First-principles data

[r2SCAN meta-GGA] Al₂Cu₂IrNiW₂ (space group P-4m2, #115), lattice parameters set to Ti₂IrNiCu₂Al₂ values: calculated bandgap energy = 0.00 eV
[DSH+SOC] GaScIn2N4 (space group I4/mmm), at 8 GPa: calculated bandgap energy = 2.22 eV
[M06-2X] SrGaInS4 (space group P4/nbm): calculated bandgap energy = 6.16 eV
[HISS] Ag₃C₆LiNa₂ (space group R32, #155): calculated bandgap energy = 3.55 eV
[M06-2X] B₂GeMgN₄ (space group I-42m, #121): calculated bandgap energy = 7.30 eV
[HSE06 hybrid DFT] GeMnRhTi (space group F-43m, #216), +1.6% (001) biaxial strain: calculated bandgap energy = 0.88 eV
[DFT-LDA] Hg₃Mg₃O₈Zn₂ (space group P4mm, #99), lattice parameters set to Mg₃Cd₃Zn₂O₈ values: calculated bandgap energy = 0.00 eV
[GW (G0W0 from HSE06)] Y2WN4 (space group Fddd), on the lattice of La2WN4: calculated bandgap energy = 2.41 eV
[HSE06 hybrid DFT] Zn2SnGeN4 (space group I-4), +1% uniaxial strain along [001]: calculated bandgap energy = 1.99 eV
[RS-DDH] O₇Sc₂SiSn (space group Cm, #8): calculated bandgap energy = 6.91 eV
[HSE06+D3(BJ)] H₃Nb₂TaTe₆ (space group Cm, #8): calculated bandgap energy = 1.26 eV
[r2SCAN meta-GGA] FeIr₃ (space group P4/mmm, #123), +2.25% (001) biaxial strain: calculated bandgap energy = 0.00 eV
[WC] Al₃Cu₂La (space group P6/mmm, #191): calculated bandgap energy = 0.00 eV
[TM] BaZn2Sn3 (space group P6/mmm): calculated bandgap energy = 0.00 eV
[DFT (PBEsol)] GaMoPd (space group P-6m2, #187): calculated bandgap energy = 0.00 eV
[DFT-LDA] IrRbS₂ (space group R3m, #160), lattice parameters set to CsIrS₂ values: calculated bandgap energy = 1.09 eV